PBEsol gives Ge$_2$IrNi$_3$Si$_2$ (Amm2, #38) a ΔH$_f$ of -0.4 eV atom⁻¹.

r2SCAN predicts that Pb$_3$S$_5$Zn$_2$ (I4/mmm, #139) has a harmonic average of the effective mass of holes over crystal directions of 0.409 m_e.

PBEsol gives Fe$_3$GeSn$_2$ (P6/mmm, #191) (↑↑↓ spin order) (remark: doubtful) a N(E) within ~0.2 eV of E$_F$ of 1.248 states/eV per atom, a maximum site-projected spin moment of 1.939 Bohr magnetons, an energy referenced to the calculation started from parallel spins of 184.5 meV per Fe atom and a near-E$_F$ spin polarization of 3.73 %.

HSE06 predicts that Al$_5$NiRu$_4$ (C2/m, #12) has a volume per atom of 13 Å3/atom.

PBEsol gives Mo3CAs (Cmcm) (+1% biaxial strain in the (001) plane) a N(E) within ~0.2 eV of E$_F$ of 0.742 states/eV per atom, a ΔE vs. the undeformed cell of 3.152 meV/atom and an average in-plane stress (tensile positive) of 3.606 GPa.

MACE-MPA-0 (machine-learned potential) predicts that Co$_6$Ge$_6$Ti (P6/mmm, #191) (-3% strain applied along the [11$\bar{2}$0] axis) has a ΔE vs. the undeformed cell of 9.138 meV/atom and a σ (uniaxial, tension positive) of -7.499 GPa.

HSE06 gives rhombohedral diindium trioxide (-4.5% strain applied along the [1$\bar{1}$00] axis) a cell parameter a of 5.340 Å, a unit-cell parameter c of 14.82 Å, a crystal density of 7.336 g/cm3, an avg. NN distance r$_{NN}$ of 2.105 Å, a distance from indium to the closest atom in its first coordination shell of 2.105 Å and a longest center-to-vertex distance in the In coordination polyhedron of 2.274 Å. As measured, unstrained In2O3 (hexagonal, R-3c) has a density of 7.311 g/cm³. As measured, unstrained In2O3 (rhombohedral, R-3c) has a = 5.478, c = 14.51 Å.

BLYP predicts that NbW4Si3C8 (P3m1) has a N(E) within ~0.4 eV of E$_F$ of 0.482 states/eV per atom.

PBE+U predicts that EuGa$_3$Ni$_{10}$ (Fmm2, #42) has a cell parameter a of 11.31 Å, a unit-cell edge length b of 11.38 Å and a unit-cell parameter c of 11.54 Å.

MACE-MPA-0 (machine-learned potential) predicts that AgCu$_2$Ir$_3$ (P3m1, #156) ((10$\bar{1}$0) biaxial strain, ε = +1%) has a ΔE vs. the undeformed cell of 2.989 meV/atom and an average in-plane stress (tensile positive) of 3.283 GPa.

v2-sregTM predicts that CoPd$_4$Zn (P4/mmm, #123) (under an applied pressure of 3 GPa) has a N(E) within ~0.2 eV of E$_F$ of 0.656 states/eV per atom, a near-E$_F$ spin polarization of -46.63 % and a maximum site-projected spin moment of 2.065 Bohr magnetons.

HSE06 gives CaFeO$_6$Sc$_2$ (R$\bar{3}$, #148) a maximum site-projected spin moment of 2.042 Bohr magnetons.